{"compound": "ZnHg2SeTe2", "space_group": "Imm2, No. 44", "method": "HSE06", "theoretical min. direct gap [eV]": 0.352}
{"compound": "Nb2ScSi", "space_group": "P4/mmm, No. 123", "method": "HSE06", "remark": "doubtful: the cell is unstable against strain in DFT", "elastic stiffness coefficient c11 [GPa]": 152.8, "elastic stiffness coefficient c12 [GPa]": 197.1, "elastic stiffness coefficient c13 [GPa]": 89.23, "elastic stiffness coefficient c33 [GPa]": 234.6, "elastic stiffness coefficient c44 [GPa]": 68.42}
{"compound": "TiZrAl2", "space_group": "P4mm, No. 99", "method": "PET-OMAD-S (machine-learned potential)", "arithmetic mean of the Voigt and Reuss shear moduli [GPa]": 30.26, "Young's modulus E in the Hill approximation [GPa]": 82.31, "elastic stiffness coefficient c11 [GPa]": 129.7, "elastic stiffness coefficient c12 [GPa]": 68.07, "elastic stiffness coefficient c13 [GPa]": 92.38, "elastic stiffness coefficient c33 [GPa]": 121.4}
{"compound": "ZnSrC2N4", "space_group": "Cmcm, No. 63", "method": "r2SCAN", "mean atomic volume [Å3/atom]": 14.3}
{"compound": "CrTi2", "space_group": "Cmcm, No. 63", "system": "uniaxial [010] strain of +1.2%", "method": "r2SCAN", "lowest ω_opt(Γ) (< 0 if imaginary) [cm-1]": 115.5}
{"compound": "ScBr3", "space_group": "R-3, No. 148", "method": "r2SCAN", "remark": "doubtful: it includes the strain energy of another functional's geometry", "ΔHf [eV atom⁻¹]": -2.11, "expt.": "formation enthalpy -743.1 kJ/mol (298 K)"}
{"compound": "TiScN2", "space_group": "R-3m, No. 166", "method": "r2SCAN", "theoretical band gap [eV]": 0.00}
{"compound": "MgPt2Sc3", "space_group": "P4/mmm, No. 123", "method": "MACE-MPA-0 (machine-learned potential)", "ΔHf [eV atom⁻¹]": -0.86}
{"compound": "K2NiBr5", "space_group": "I4mm", "method": "SevenNet-l3i5 (machine-learned potential)", "remark": "without LO-TO splitting", "top zone-centre optical mode [cm-1]": 225}
{"compound": "FeRuTiGe", "space_group": "F-43m, No. 216", "system": "uniaxial [001] strain of -1.5%", "method": "PET-OMat-S (machine-learned potential)", "lowest ω_opt(Γ) (< 0 if imaginary) [cm-1]": 216.8}
{"compound": "HgMg3Te4", "space_group": "P-43m, No. 215", "system": "under 2 GPa pressure", "method": "r2SCAN", "a [Å]": 6.387, "ρ_calc [g/cc]": 4.995, "nearest-neighbor distance averaged over all atoms [Å]": 2.758, "minimum first-shell coordination distance d_min of Mg [Å]": 2.749, "longest Mg–X distance (X = first-shell neighbor) [Å]": 2.749, "ΔV/V0 [%]": -4.601}
{"compound": "BaSrNBr", "space_group": "R-3m, No. 166", "method": "LDA", "mean atomic volume [Å3/atom]": 25.1}
{"compound": "Rh2Ta", "space_group": "Cmcm, No. 63", "system": "constrained to the TaPt2 lattice", "method": "HSE06", "theoretical band gap [eV]": 0.00}
{"compound": "Hf2ZrN", "space_group": "Cmmm", "system": "-1.2% uniaxial strain along [010]", "method": "rMS-RPBEl", "N(E) within ~0.2 eV of EF [states/eV per atom]": 0.412, "avg. Fermi velocity vF [10⁵ m/s]": 4.221, "strain energy [meV/atom]": 1.588, "tension-positive uniaxial stress [GPa]": -2.589}
{"compound": "Hf3Se", "space_group": "Cmcm, No. 63", "method": "WC", "remark": "doubtful: it includes the strain energy of another functional's geometry", "ΔHf [eV atom⁻¹]": -0.62}
{"compound": "LiCu2VSeS3", "space_group": "Cm", "method": "PBEsol", "highest Γ-point phonon frequency of the simulation cell [cm-1]": 471.0, "mixing enthalpy with respect to P-42m LiCu2VSe4 and P-42m LiCu2VS4 [meV/atom]": -2.023, "arithmetic mean of the Voigt and Reuss shear moduli [GPa]": 13.50, "Young's modulus E in the Hill approximation [GPa]": 34.84, "νH": 0.290, "polycrystalline P-wave velocity [km s⁻¹]": 3.604}
{"compound": "Ga4Te3Se3", "space_group": "P1, No. 1", "method": "PBEsol", "remark": "without LO-TO splitting", "top zone-centre optical mode [cm-1]": 267}
{"compound": "W2NbC2N", "space_group": "Amm2, No. 38", "method": "LAK", "N(E) within ~0.2 eV of EF [states/eV per atom]": 0.095}
{"compound": "BiSb3Te4Br4", "space_group": "Cm, No. 8", "method": "r2SCAN+D3(BJ)", "effective mass of electrons [mₑ]": 0.49}
{"compound": "Ge5Si3", "space_group": "Amm2", "method": "WC", "remark": "doubtful: it includes the strain energy of another functional's geometry", "ΔHf [eV atom⁻¹]": 0.02}
{"compound": "Bi2ScAlO6", "space_group": "R3", "method": "r2SCAN", "static dielectric constant κ": 41.1}
{"compound": "Ni5Fe", "space_group": "P-6m2, No. 187", "method": "PBEsol", "N(E) within ~0.2 eV of EF [states/eV per atom]": 1.441, "spin polarization near the Fermi level [%]": -72.36, "arithmetic mean of the Voigt and Reuss shear moduli [GPa]": 91.72, "Young's modulus E in the Hill approximation [GPa]": 241.3, "elastic stiffness coefficient c11 [GPa]": 359.6, "elastic stiffness coefficient c12 [GPa]": 166.0}
{"compound": "CaRbH2F", "space_group": "P4/mmm, No. 123", "method": "WC", "lowest ω_opt(Γ) (< 0 if imaginary) [cm-1]": 14.22}
{"compound": "AlBaAs2O8", "space_group": "P-3m1, No. 164", "method": "r2SCAN", "ΔHf [eV atom⁻¹]": -2.01}